DFT results

* SSe₃Ta₂ (space group R3m): TPSS (remark: doubtful: it includes the strain energy of another functional's geometry) formation energy from the elements -0.87 eV atom⁻¹
* CdS₂Zn (space group F-43m): r²SCAN formation energy from the elements -0.85 eV atom⁻¹
* CdGeO₅Sr₂ (space group Pmm2): PBEsol+D3(BJ) (remark: doubtful: it includes the strain energy of another functional's geometry) formation energy from the elements -1.99 eV atom⁻¹
* BiO₆Sn₂Ta (space group Pmm2): vdW-DF-C09 (remark: doubtful: it includes the strain energy of another functional's geometry) formation energy from the elements -1.81 eV atom⁻¹
* Cs2SnPCl (space group P-6m2): PET-OMat-S (machine-learned potential) formation energy from the elements -0.84 eV atom⁻¹
* MgNbO₆Sc₂ (space group R32): SevenNet-l3i5 (machine-learned potential) formation energy from the elements -2.83 eV atom⁻¹
* Re₂Ta (space group I4/mmm): GGA-PBE formation energy from the elements -0.12 eV atom⁻¹
* Ag2F3 (space group R-3c): r²SCAN (remark: doubtful: it includes the strain energy of another functional's geometry) formation energy from the elements -1.20 eV atom⁻¹
* CSn₂Te₆ (space group C222): RPBE (remark: doubtful: it includes the strain energy of another functional's geometry) formation energy from the elements 0.36 eV atom⁻¹
* BiSbTe₃, isolated sheet: GGA-PBE formation energy from the elements -0.17 eV atom⁻¹
* Fe₆GaSn (space group P-6m2), ferromagnetic: r²SCAN (remark: doubtful: it includes the strain energy of another functional's geometry) formation energy from the elements 0.02 eV atom⁻¹
* SnZn₅ (space group R32): GGA-PBEsol (remark: doubtful: it includes the strain energy of another functional's geometry) formation energy from the elements 0.12 eV atom⁻¹
* As₂Nb₃P₂Ta (space group Cm): PET-OMAD-S (machine-learned potential) formation energy from the elements -0.90 eV atom⁻¹
* MoO₉W₂ (space group P-3m1): AM05 (remark: doubtful: it includes the strain energy of another functional's geometry) formation energy from the elements -1.99 eV atom⁻¹
* ScSbSeTe2 (space group Cm): r2SCAN+rVV10 (remark: doubtful: it includes the strain energy of another functional's geometry) formation energy from the elements -0.84 eV atom⁻¹
* CoP4 (space group Immm): GGA-PBEsol formation energy from the elements -0.03 eV atom⁻¹